{"compound": "Pm3Zn2", "space_group": "P4/mmm", "method": "r2SCAN, with independent particles", "film extinction coefficient at 248 nm": 2.17, "film refractive index at 248 nm": 1.15}
{"compound": "vanadium monoboride", "space_group": "I41/amd", "measured": "VB (Cmcm): formation enthalpy = -138.49 kJ/mol (298 K)", "method": "r2SCAN meta-GGA", "ΔHf [eV per atom]": -0.91}
{"compound": "Cu2V2Te3", "space_group": "P63/mmc", "method": "r2SCAN meta-GGA", "atomic volume [Å3/atom]": 21.4}
{"compound": "YTa2O5N", "space_group": "Pc", "method": "HSEsol", "ΔHf [eV per atom]": -2.98}
{"compound": "Cs3NiO3", "space_group": "P21/c", "method": "r2SCAN+U", "density ρ [g/cm³]": 5.07, "energy above the lowest-energy combination of other phases [meV per atom]": 12}
{"compound": "Ni2Al2Ge2O9", "space_group": "P-3c1", "method": "r2SCAN+U", "net magnetization [μB/atom]": 0.00}
{"compound": "aluminum monotelluride", "space_group": "R3m", "method": "HSE06 hybrid DFT", "calculated energy band gap [eV]": 1.48}
{"compound": "Ag2InGaTe2Se2", "space_group": "Pc", "method": "AMSET without the carriers' screening of phonons (r2SCAN's bands fitted to HSE06's, with spin-orbit coupling)", "AMSET-calculated hole mobility μh at 900 K [cm²/(V s)]": 10, "maximum p-type power factor at 900 K from AMSET [μW/(cm K²)]": 9.4, "Seebeck coefficient calculated with AMSET at 900 K and a hole concentration of 10¹⁹ cm⁻³ [uV/K]": 444, "maximum p-type thermoelectric figure of merit at 900 K (assumed κL)": 0.65, "second-best-axis μp at 900 K computed with AMSET [cm²/(V s)]": 9, "hole POP scattering rate at 900 K (undoped crystal) [per ps]": 170.2}
{"compound": "InAl3Sb4", "space_group": "P3m1", "method": "r2SCAN+rVV10", "calculated energy band gap [eV]": 0.97}
{"compound": "(10-11) LuHf3Be4Ge3Si surface", "space_group": "P-6m2", "method": "r2SCAN meta-GGA", "γ_surf [J/m²]": 2.04}
{"compound": "NiInCr4S8", "space_group": "F-43m", "method": "r2SCAN meta-GGA", "atomic volume [Å3/atom]": 18.1}
{"compound": "Cs4TiSiAs4", "space_group": "I222", "method": "r2SCAN meta-GGA", "calculated energy band gap [eV]": 0.75}
{"compound": "(201) Sc3Se4 surface", "space_group": "C2/m", "method": "r2SCAN meta-GGA", "γ_surf [J/m²]": 0.50}
{"compound": "Nb2MoGe2", "space_group": "P4/mbm", "method": "linear response in r2SCAN", "EPC constant λ": 0.73}
{"compound": "LaBiTc2O10", "space_group": "P1", "method": "HSE06 hybrid DFT", "calculated energy band gap [eV]": 3.22}
{"compound": "PrBi2", "space_group": "P21/c", "method": "r2SCAN+rVV10", "density ρ [g/cm³]": 9.63, "energy above the lowest-energy combination of other phases [meV per atom]": 22, "N(EF) [per eV per atom]": 0.22}
{"compound": "AgCu4Ta3O12", "space_group": "P-1", "method": "r2SCAN+U", "site magnetic moment (max.) [μ_B]": 0.77, "μ_0M_s [T]": 0.00, "energy of the lowest non-ferromagnetic order relative to the ferromagnetic state [meV per magnetic atom]": -4}
{"compound": "CrVF4", "space_group": "C2/m", "method": "r2SCAN+U", "modulus of rigidity [GPa]": 28, "Young's modulus [GPa]": 75}
{"compound": "scandium borate", "space_group": "Cmcm", "method": "r2SCAN meta-GGA", "ΔHf [eV per atom]": -3.24}
{"compound": "TiTa3C2N2", "space_group": "R-3m", "method": "r2SCAN meta-GGA", "modulus of rigidity [GPa]": 201, "Young's modulus [GPa]": 499}
{"compound": "Ca4TlPb3", "space_group": "Im-3m", "system": "wavelength: 800, thickness: 10", "method": "DFT (PBEsol)", "minimum plasma energy over polarizations [eV]": 6.18, "ωp,mid/ωp,max (principal values)": 1, "optical reflectivity at a wavelength of 800 nm [%]": 83, "negative of the ratio of the real to the imaginary part of the permittivity at 800 nm": 2.15, "lightness index L*": 79, "a* (+ red, − green)": 10}
{"compound": "sillenite Bi12TiO20", "system": "carriers: electrons", "method": "HSE06 hybrid DFT", "min[E_CB2(k) − E_CB1(k)] near the conduction band edge (HSE06, no SOC, up to 5 eV) [eV]": 0.00}
{"compound": "Mg2CdV2O8", "space_group": "Cmce", "method": "r2SCAN meta-GGA", "phonon thermal conductivity κph in the direction where it is highest, from the Boltzmann equation with r2SCAN at 300 K [W/m·K]": 4.51}
{"compound": "ZnGaAsS", "space_group": "Pmm2", "method": "r2SCAN+rVV10", "net magnetization [μB/atom]": 0.00}